First-principles data

GaS2 [No. 2], Cd_Ga center, site fraction 1/12 by r2SCAN+D3(BJ) -> net spin moment of the cell 1 μB, largest spin moment on one atom 0.206 μB
cubic niobium carbide, Cr_Nb center, site fraction 1/16 by PBEsol (remark: doubtful) -> net spin moment of the cell 0.726 μB
In2Al2NP3 [Pmm2], C substituting for P (site 1 of 2), 1 in 12 by r2SCAN+D3(BJ) (remark: doubtful: the moment doesn't fit the electron count, so bands are partly filled on this k-mesh) -> net spin moment of the cell 0.757 μB, largest spin moment on one atom 0.101 μB
In8Te3Se4S [No. 156], V_In⁰ center (site 3 of 8), supercell size: 48 atoms by HSE06+D3(BJ) (remark: doubtful) -> net spin moment of the cell 1 μB
Cs2K2HgAs2 [No. 166], V_As⁰ center, supercell size: 28 atoms by r²SCAN (remark: doubtful: the moment doesn't fit the electron count, so bands are partly filled on this k-mesh) -> net spin moment of the cell 0.503 μB, largest spin moment on one atom 0.013 μB
alpha-silicon nitride, Zn_Si center (site 1 of 2), site fraction 1/12 by SCAN -> net spin moment of the cell 2 μB, largest spin moment on one atom 0.401 μB
Ag2ZnSnS3Te [P1], P substituting for Te, 1 in 4 by r2SCAN0 -> net spin moment of the cell 1 μB, largest spin moment on one atom 0.405 μB
Li2MgGeS4 [No. 82], Sb_Ge center, site fraction 1/5 by mTASK -> net spin moment of the cell 0.992 μB, largest spin moment on one atom 0.143 μB
Y2Si2O7 [P21/m], H substituting for O (site 5 of 5), 1 in 28 by r²SCAN -> net spin moment of the cell 1 μB, largest spin moment on one atom 0.094 μB
SiO2 [P1], Cd substituting for Si (site 2 of 4), 1 in 8 by v2-sregTM -> net spin moment of the cell 2 μB, largest spin moment on one atom 0.583 μB
AgTaF6 (silver hexafluorotantalate) [No. 132], Sn_Ta center, site fraction 1/4 by HLE16 -> net spin moment of the cell 1 μB, largest spin moment on one atom 0.173 μB
InAl5P3Sb3 [No. 156], V_P⁰ center (site 1 of 3), supercell size: 48 atoms by r²SCAN (remark: doubtful) -> net spin moment of the cell 0.218 μB, largest spin moment on one atom 0.018 μB